InGaZnO4 (amorphous), O atom (of a hydroxyl; neighbours Ga at 1.98 Å (which has 5 O), In at 2.21 Å (5 O), In at 2.54 Å (6 O); H at 0.975 Å; 0.98 Å from the defect) at interstitial H (charge +1; as a hydroxyl; nearest metals Ga at 2.5 Å, In at 2.7 Å, In at 2.8 Å, Ga at 3.1 Å and In at 3.1 Å), broadening width 1 eV, energies corrected to reproduce the experimental peak in ZnO by LAK with a full core hole on r2SCAN geometries (remark: such values missed their lab check; a learned potential made the glass) => onset of the O K-edge absorption (where the cross-section reaches 0.25 Mb) 534.06 eV, centroid of the O K-edge absorption (over 528 to 548 eV) 538.94 eV, peak energy of the O K-edge absorption (1st of 2 peaks) 536.1 eV, peak energy of the O K-edge absorption (2nd of 2 peaks) 543.7 eV
Si(100)-(2×1), with one Cl on each dimer atom, F atom (bonded to Si of the surface; one of 3 alike) of reacted ClF3 (split into Cl (on Si) and 3 × F (on Si)), coverage 0.85 per nm² by r2SCAN ΔSCF on r2SCAN+rVV10 geometries (remark: not checked against measurements; other products may be lower) => core-level F 1s binding-energy shift (relative to F bonded to Cl in gaseous ClF3, the mean over its unlike such atoms) -1.38 eV, initial-state part of the F 1s shift (relative to F bonded to Cl in gaseous ClF3, the mean over its unlike such atoms) -0.38 eV, final-state (screening) part of the F 1s shift (relative to F bonded to Cl in gaseous ClF3, the mean over its unlike such atoms) -1.00 eV
O-vacancy defect in a-In-Ga-Zn-O of metal composition In:Ga:Zn = 10:1:1 (atomic), sample-averaged by DD-PBE0 (remark: a learned potential made the glass; not checked against measurements) => long-range migration barrier from the deepest site (charge +2) 1.29 eV
gaseous AlH(NMe2)2, name: bis(dimethylamido)hydridoaluminium by B2GP-PLYP-D3(BJ)//ωB97X-D3(BJ) (remark: not checked against measurements) => adiabatic ionization energy 7.71 eV
amorphous SiO2 with 4.1×10¹⁴ OH/cm², HfI4 adsorbed on a full inhibitor layer of (dimethylamino)trimethylsilane (bound by SiMe3(NMe2) + H* → SiC3H9* + C2H7N; 2.8 per nm²), less one molecule per cell,, supercell area 1.45 nm², p_gas = 10 Pa by transition-state theory on rev-vdW-DF2//r2SCAN+rVV10 (remark: not checked against measurements; one patch of a glass that a learned potential made; the slab has a lower form; with estimated vibrations) => log10 of the equilibrium fractional coverage by the intact molecule, ignoring reactions (250 °C) -9.2
the reaction Ru(EtCp)(dmpd)* → Ru(dmpd)* + (EtCp)* on Ru(0001) precovered with 5.0 H per nm², 1.59 nm² cell, dmpd: 2,4-dimethylpentadienyl by harmonic transition-state theory on optB88-vdW//rev-vdW-DF2 (remark: the same calculation in rev-vdW-DF2 missed its lab check on clean surfaces' barriers; the search may have missed a lower arrangement of the layer; any barrier to entering the layer is left out; DFT didn't follow the whole path; the saddle is mainly another motion than the bond's breaking; may be too fast, as any rise to the separated fragments isn't counted) => log10 of the reaction probability per collision from the gas (300 °C, if the layer doesn't block it) -1.2
diamond-cubic germanium, H at an interstitial site, at the measured lattice, charge +1, atom: Ge with 1 H at 1.65 Å and 3 Ge at 2.43 Å, 1.7 Å from the defect by HSE06 ΔSCF on r2SCAN geometries (remark: such values missed their lab check; one k-point can split like atoms by about 0.3 eV) => core-level Ge 2p binding-energy shift (relative to the perfect crystal) 0.76 eV
the gas-phase dissociation CHF2CH2 → CH2=CF2 + H, parent molecule: 2,2-difluoroethyl radical by CCSD(T)//ωB97X-D3(BJ) (remark: not checked against measurements) => bond dissociation energy at 0 K 1.51 eV
CHCHC* on CH3C-precovered Rh(111), 4.0 CH3C nm⁻², slab area 1.01 × 10⁻¹⁴ cm² per cell by r2SCAN+rVV10//rev-vdW-DF2 (remark: the same calculation in rev-vdW-DF2 missed its lab check on clean surfaces; the slab's lower magnetic state isn't used) => formation energy (against CH4(g) and H2(g)) 3.58 eV, change in adsorption energy from the clean surface (positive if weaker) 0.26 eV
amorphous HfO2 with 6.7 OH per nm², reaction [C6H13S]* + Hf(NMe2)4 → NMe2* + [C6H13S]Hf(NMe2)3 (Hf(NMe2)4 = tetrakis(dimethylamido)hafnium) at a full inhibitor layer of hexanethiol (bound by HexSH + OH* → C6H13S* + H2O; 4.2 per nm²), less one molecule per cell,, 1.19 nm² cell, gas at 10 Pa by transition-state theory on rev-vdW-DF2//r2SCAN+rVV10 (remark: not checked against measurements; from a constrained structure, not a true saddle; in the adsorbed product the ligand only bridges to the surface; one patch of a glass that a learned potential made; the constraint may raise the top; with estimated vibrations) => log10 of the reverse rate constant in s⁻¹ (250 °C) 10.0
As on S's site in free-standing monolayer 1T-ZrS2 by rev-vdW-DF2 (remark: a lower bound, as the guest's own compounds aren't counted; not checked against measurements) => formation energy when neutral (Zr-rich, with As from solid As) 0.54 eV, formation energy when neutral (S-rich, with As from solid As) 2.89 eV
breakup of the free negative ion WClBr3⁻ into WClBr2⁻ and Br fragments by ωB97M-V//ωB97X-D3(BJ) (remark: not checked against measurements) => dissociation energy at 0 K 3.52 eV
c-Ge (Fd-3m) containing 1.4×10²¹ Sb atoms per cm³ on lattice sites (3.12 at.%), periodic dopants in charge state q = 0, undoped lattice parameters from r2SCAN, w/o SOC, CB edge taken as E_c(L) by DFT-r2SCAN (remark: not checked against measurements) => energy of the conduction valley at Γ relative to the band edge (undoped host) -0.062 eV, change on doping in the energy of the conduction valley at Γ relative to the band edge 0.033 eV, energy of the conduction valley at 0.81 of the way from Γ to X relative to the band edge (undoped host) 0.346 eV, change on doping in the energy of the conduction valley at 0.81 of the way from Γ to X relative to the band edge -0.034 eV
MoOF4* + B* → MoOF3* + BF* over Mo(110) at an B precoverage of 23.2 per nm², slab area 1.12 × 10⁻¹⁴ cm² per cell by RPBE//rev-vdW-DF2 (remark: the barrier may be too high, as the path starts above the reactants' lowest state; the barrier may be too low, as DFT didn't follow the whole path; DFT didn't follow the whole path) => activation barrier from the separately adsorbed reactants 0.55 eV
TiN(111), with a full layer of NH in the places of the next N, etch step *Ti + *NH2 + HF(g) → *Ti-F + NH3(g) (HF turning NH2 into NH3; once the site has reacted with 1 HF), periodic surface cell, 0.93 nm² in area by r2SCAN+rVV10 => zero-point correction to the activation barrier (from the adsorbed state) 0.00 eV, zero-point correction to the transition-state energy (relative to the separated reactants) 0.08 eV, zero-point correction to the adsorption energy before reaction 0.08 eV, zero-point correction to the reaction energy (from the separated reactants to the separated products) 0.04 eV
amorphous In-Ga-Zn oxide (In:Ga:Zn = 2:1:1), O atom (of a hydroxyl; neighbours In at 2.17 Å (which has 5 O), In at 2.29 Å (6 O), In at 2.37 Å (6 O); H at 0.986 Å; 0.99 Å from the defect) at interstitial H (charge +1; as a hydroxyl; nearest metals In at 2.5 Å, Ga at 2.7 Å, In at 2.7 Å, In at 2.8 Å and In at 3.1 Å) by LAK ΔSCF on r2SCAN geometries (remark: a learned potential made the glass; without the cell's charged background, about 0.2 eV higher per unit of positive charge) => core-level O 1s binding-energy shift (relative to its element's mean in the defect-free film) 1.86 eV
the reaction Al(C2H5)(dmap)* → Al(dmap)* + C2H5* on Al/Ni-terminated NiAl(110), dmap: 1-dimethylamino-2-propoxide by optB88-vdW//rev-vdW-DF2 (remark: this method puts whole depositions too far uphill) => reaction energy (each species adsorbed separately) 0.90 eV
polar orthorhombic (Pca21) HfO2 with Sc on 12.5% of the cation sites and Nb on 12.5% of the cation sites, stress-free, one quasi-random Hf24Sc4Nb4O64 cell, uniform polarization reversal with oxygen crossing the cation planes, through Pbcm by HSE06 on r2SCAN+rVV10 geometries (remark: not checked against measurements) => switching barrier 174.1 meV per formula unit
bilayer of a-Al2O3 on top of a-InGaZn4O7, Al atom (bonded to 4 O at 1.75 to 1.83 Å; 1.5 Å into the amorphous Al2O3 from the interface) in a stack by PBEsol ΔSCF on HSE06 geometries (remark: atoms' shifts narrowly missed their lab check; one small model of the interface; the frozen core made Al's shifts 12% off in test molecules) => core-level Al 2p binding-energy shift (relative to the mean line inside the amorphous Al2O3) 0.15 eV, initial-state part of the Al 2p shift (relative to the mean line inside the amorphous Al2O3) 0.30 eV, final-state (screening) part of the Al 2p shift (relative to the mean line inside the amorphous Al2O3) -0.15 eV
gas-phase DI channel e⁻ + ZrFCl3 → 2e⁻ + ZrCl3⁺ + F by B2GP-PLYP-D3(BJ)//ωB97X-D3(BJ) (remark: not checked against measurements) => thermochemical threshold energy at 0 K 14.33 eV
OsAl (Pm-3m), antisite disorder, long-range order parameter 0.00, where 1 is ordered and 0 random by r2SCAN on PBEsol geometries (remark: run without spin, though such a defect may be magnetic; the lattice partly rebuilt itself on relaxing; a cell changed shape, which a film might not allow) => density of states at the Fermi level 0.55 states/(eV atom), energy above the perfect crystal 0.271 eV/atom
gaseous Ti(OEt)3⁻, singlet, anion of: triethoxotitanium by ωB97M-V//ωB97X-D3(BJ) => electronic energy of the triplet relative to the singlet 0.28 eV
adsorbate-free AlAs(110), reaction P (adatom) + As (top layer) → P (top layer) + As (adatom) (incorporation of an adatom), slab model with a 1.36 nm² lateral cell by r2SCAN+rVV10 => mean length of the P atom's bonds to the host (as an adatom) 2.39 Å, mean length of the P atom's bonds to the host (in the top layer) 2.40 Å
amorphous organosilicate dielectric (SiCOH) with a CH2 bridge fraction of 0.25 (model composition Si32C16O48H32), reaction Si-C + HF → Si-F + H-C of one molecule with one Si-C bond, a single 1.85 Å bond, picked for its low TS energy, between the attacked Si (bound to 2 O, 2 C) and the leaving C (bound to 2 H, 2 Si, angles to the bond 107°, 108°, 120°) by r2SCAN+rVV10 (remark: not checked against measurements; the glass is a bond-switching model) => energy of the molecule beside the bond before it reacts (relative to the free gas and the empty glass) -0.54 eV
gas-phase dissociative electron attachment e⁻ + c-C4F7 → C4F6 (SMILES FC1(F)[C]C(F)(F)C1(F)F) + F⁻, parent molecule: heptafluorocyclobutyl radical by r2SCAN-D4//ωB97X-D3(BJ) (remark: not checked against measurements) => thermochemical threshold energy at 0 K 1.90 eV
F-covered Al(111) at a coverage of 3.6 F atoms/nm², starting from the clean surface, reaction HF(g) → F(surface) + 1/2 H2(g), periodic surface cell, 0.83 nm² in area by RPBE//r2SCAN+rVV10 (remark: r2SCAN+rVV10 missed its lab check; a rebuilt layer, which a real surface needn't reach) => mean reaction energy (from zero up to this coverage) -1.22 eV
wurtzite zinc oxide (P6_3mc), Na-S pair (Na_Zn–S_O), defect charge of +3 by DFT-r2SCAN => Bader charge of O (mean over 2 atoms 1.5 Å from the defect's centre) -1.25 e, Bader charge of O (one atom 2.5 Å from the defect's centre) -1.28 e, Bader charge of Zn (one atom 3.1 Å from the defect's centre) 1.19 e, Bader charge of Zn (one atom 3.3 Å from the defect's centre) 1.22 e, Bader charge of O (one atom 3.3 Å from the defect's centre) -1.26 e, Bader charge of Zn (one atom 3.4 Å from the defect's centre) 1.22 e
gas-phase dissociation Mo(CO)2(PMe3) → Mo(CO)(PMe3) + CO by PBE0-D3(BJ)//ωB97X-D3(BJ) (remark: not checked against measurements) => bond dissociation energy at 0 K 2.72 eV
indium zinc oxide (amorphous, 1 In per 1 Zn), O vacancy (charge +1; the missing O was bonded to 1 In and 2 Zn; nearest metals Zn at 1.7 Å, Zn at 1.9 Å, In at 2.1 Å, Zn at 3.4 Å and Zn at 3.5 Å) by LAK on r2SCAN geometries (remark: not checked against measurements; a learned potential made the glass; this form is never the stable one in HSE06) => standard deviation of the whole ESR pattern from In, Ga and H hyperfine splittings 24.0 mT, standard deviation of the whole ESR pattern from In, Ga and H hyperfine splittings (without the nucleus that adds most) 4.1 mT, participation ratio of the spin (as a share of a cell of about 160 atoms) 0.084
CH2CCH2 adsorbed on Pt(111) by RPBE//rev-vdW-DF2 (remark: the same calculation in rev-vdW-DF2 missed its lab check) => adsorption energy (negative if bound) -1.30 eV, formation energy (against CH4(g) and H2(g)) 3.55 eV
gaseous Ta(OMe), name: methoxotantalum by binary-encounter-Bethe (BEB) theory on Hartree-Fock orbitals with an ωB97M-V threshold (remark: not checked against measurements; Hartree-Fock's electronic state may differ from DFT's) => electron-impact ionization rate coefficient (Maxwellian electrons, kT = 2 eV) 1.6e-15 m³/s, electron-impact ionization rate coefficient (Maxwellian electrons, kT = 3 eV) 7.1e-15 m³/s, electron-impact ionization rate coefficient (Maxwellian electrons, kT = 5 eV) 2.8e-14 m³/s, electron-impact ionization rate coefficient (Maxwellian electrons, kT = 10 eV) 9.9e-14 m³/s
Be-doped rock-salt MgO (2 Be replacing Mg in 16 formula units), one quasi-random cell, (111) film clamped to the lattice of NbN, space group P1, pseudocubic axes a ≤ b ≤ c by DFT-PBEsol (remark: the same calculation in PBEsol on the r2SCAN+rVV10 structure missed its lab check) => optical permittivity along a 3.26, optical permittivity along b 3.26, optical permittivity along c 3.28